Computed values

formula  system  theory  remark  harmonic wavenumber of the band's lowest mode [cm-1]  harmonic wavenumber of the band's highest mode [cm-1]
amorphous Si3N4 slab bearing 4.3 NH2 and 4.3 NH per square nanometer of surface  band of the Si-N stretch of NH2 bonded to Si (3 modes per cell) at the reacting site before the step N-H* + Hf(NMe2)4 → N-Hf(NMe2)3* + HNMe2, cell area 1.2 nm²  r2SCAN+rVV10  such values missed their lab check in r2SCAN+rVV10; one small patch, and a learned potential made the glass  820  835